Calculated properties

Formula & Case & Method & Remark & Result \\
\hline
a-InGaZnO4 cooled at a rate of 3 × 10¹² K/s & O atom (bonded to 1 In, 1 Ga and 1 Zn; 3.90 Å from the defect) at an O vacancy holding two H (charge +2; as one H on metal and a hydroxyl; the missing O was bonded to 2 In and 2 Zn; nearest metals In at 2.1 Å, In at 2.1 Å, Zn at 2.2 Å, Zn at 2.5 Å and Ga at 3.4 Å) & DFT (r2SCAN) & such values missed their lab check; a learned potential made the glass & quadrupole coupling C_Q of ¹⁷O -2.97 MHz; field-gradient asymmetry η 0.86 \\
amorphous indium gallium zinc oxide with an atomic ratio of In:Ga:Zn = 2:3:1 & O atom (bonded to 2 In and 2 Ga; 2.79 Å from the defect) at an O vacancy (charge 0; the missing O was bonded to 1 In and 2 Ga; nearest metals In at 1.6 Å, Ga at 1.8 Å, Ga at 2.1 Å, In at 2.9 Å and In at 3.6 Å) & HSE06 on r2SCAN geometries & such values missed their lab check; a learned potential made the glass & quadrupole coupling C_Q of ¹⁷O -3.55 MHz \\
amorphous oxide of In and Zn in the atomic ratio 1:5 & O atom (bonded to 1 In and 3 Zn; 2.62 Å from the defect) at interstitial H (charge -1; as H on metal; nearest metals In at 1.8 Å, Zn at 1.8 Å, Zn at 2.8 Å, Zn at 2.9 Å and Zn at 3.0 Å) & DFT (r2SCAN) & such values missed their lab check; a learned potential made the glass; usually not the lowest form at this charge & quadrupole coupling C_Q of ¹⁷O 1.47 MHz; field-gradient asymmetry η 0.81 \\
amorphous oxide of Ga and Zn in the atomic ratio 5:1 & O atom (bonded to 2 Ga and 1 Zn at 1.82 to 2.06 Å) (the higher in coupling of 2 such), melt-quench model no. 4, without defects & DFT (r2SCAN) & such values missed their lab check; a learned potential made the glass & quadrupole coupling C_Q of ¹⁷O 4.52 MHz; field-gradient asymmetry η 0.29 \\